{"compound": "a-InGaO (In:Ga = 1:2)", "system": "O atom (neighbours Ga at 1.82 Å (which has 4 O), Ga at 1.93 Å (5 O), Ga at 2.01 Å (5 O)), defect-free, quenched sample 5, 1 eV broadening, energy scale calibrated to ZnO's measured peak", "method": "r2SCAN with half a core hole", "remark": "not checked against measurements; a learned potential made the glass", "peak absorption cross section at the oxygen K edge (1st peak out of 2) [Mb]": 1.29, "σ_peak (O K-edge, 2nd of 2 peaks) [Mb]": 0.95}